Simulation summary

Within DFT-r2SCAN, HfO2 (P42/nmc) is found to have a formation energy per atom of -3.79 eV/atom. Measurements on HfO2 (monoclinic, P21/c) find a formation enthalpy of -1144.7 kJ/mol (298 K).
Within PBEsol+DMFT at 600 K with a fixed double counting, paramagnetic, KFe4Sb12 (Im-3) (double counting: fixed, kelvin: 600) is found to have a DMFT-calculated electronic gap of the paramagnet of 0.0 eV, a DFT+DMFT mass enhancement factor of 1.8, a Sommerfeld coefficient γ per formula unit from DMFT of 160.2 mJ/(mol K²), a maximum persistent local magnetic moment along one axis in the paramagnetic state (DMFT) of 0.9 Bohr magnetons and a maximum DMFT instantaneous local moment √⟨m_z²⟩ of 1.83 Bohr magnetons.
Within r2SCAN+rVV10, orthorhombic Ag2Cs2S4V (Ibam, No. 72) (remark: the magnetic order is undecided) is found to have a largest site-resolved magnetic moment of 0.94 Bohr magnetons, a μ_0M of 0.05 T, a spin polarization ratio at the Fermi energy (absolute value) of 100 % and a ferromagnetic stabilization energy relative to the lowest competing magnetic order of 2 meV per magnetic atom.
Within r2SCAN+U, rhombohedral F6TiV (R-3, No. 148) is found to have a calculated lowest direct bandgap of 0.75 eV.
Within DFT-r2SCAN, orthorhombic Mn3Zn2 (Cmcm, No. 63) is found to have a largest site-resolved magnetic moment of 3.84 Bohr magnetons, a μ_0M of 0.00 T, a spin polarization ratio at the Fermi energy (absolute value) of 0.0 % and a ferromagnetic stabilization energy relative to the lowest competing magnetic order of -65 meV per magnetic atom.
Within r2SCAN+U, BaCrReO6 (P312) is found to have an average volume per atom of 14.7 A^3/atom.
Within r2SCAN+U, orthorhombic AmFeO3 (Pnma, No. 62) is found to have an average volume per atom of 11.8 A^3/atom.
Within DFT-PBE, cubic H6K2Re (Fm-3m, No. 225) is found to have a calculated lowest direct bandgap of 2.07 eV.
Within DFT-r2SCAN, tetragonal B2Ni9Si4 (I-42m, No. 121) is found to have a D_calc of 7.25 g/cc, a signed distance to the hull of all other phases (positive above) of -3 meV atom⁻¹, a crystal binding energy relative to isolated atoms of 5.32 eV/atom and a density of states at the Fermi level of 0.33 per eV per atom.
trigonal Li2N2Zr (P-3m1, No. 164) was studied in DFT-PBE, where its average volume per atom equals 10.2 A^3/atom.
Ba3MnSe5 (P63/m) was studied in r2SCAN+rVV10, where its formation energy per atom equals -1.80 eV/atom.
Within r2SCAN+rVV10, W2Mo3S10 (Cm) is found to have an average volume per atom of 18.1 A^3/atom.